[r²SCAN] NbReB2 in No. 38: shear modulus = 180 GPa, modulus of elasticity in tension = 454 GPa
[r²SCAN] Ni2Cu2Zn3Sn in No. 224: shear modulus = 41 GPa, modulus of elasticity in tension = 112 GPa
[r²SCAN] BiBAsO3(BO3) in P213: shear modulus = 22 GPa, modulus of elasticity in tension = 58 GPa
[r²SCAN] Cu3Ti4Te8 in P-3m1: shear modulus = 29 GPa, modulus of elasticity in tension = 75 GPa
[r²SCAN] Ti8CdB14Sb in No. 31: shear modulus = 163 GPa, modulus of elasticity in tension = 384 GPa
[r2SCAN+U] CrMoO4 in No. 65: shear modulus = 121 GPa, modulus of elasticity in tension = 311 GPa
[LDA] NbRuSi2 in No. 62: shear modulus = 123 GPa, modulus of elasticity in tension = 313 GPa
[r²SCAN] vanadium monoboride in No. 62, non-spin-polarized: shear modulus = 251 GPa, modulus of elasticity in tension = 582 GPa
[r2SCAN+rVV10] MgHgS2 in I-42d: shear modulus = 17 GPa, modulus of elasticity in tension = 46 GPa
[PBEsol] LaZr4C2N3 in No. 166: shear modulus = 156 GPa, modulus of elasticity in tension = 381 GPa
[r2SCAN+rVV10] half-Heusler ScNiSb in F-43m: shear modulus = 76 GPa, modulus of elasticity in tension = 188 GPa
[r²SCAN] CsZr2N3 in No. 194: shear modulus = 71.9 GPa, modulus of elasticity in tension = 183 GPa